DFT results

Compound  Space group  System  Theory  Shortest Br–Br distance [Å]
Sc6Te5BrS6  C2/m  pair in the close arrangement  r2SCAN  3.215